| Crystal | Symmetry | System | Theory | Conduction band minimum below the vacuum level [eV] |
|---|---|---|---|---|
| rhombohedral ZnCd₄SSe₄ | R3m | (11-20) surface, 8.4 Å thin film | HISS | 3.9 |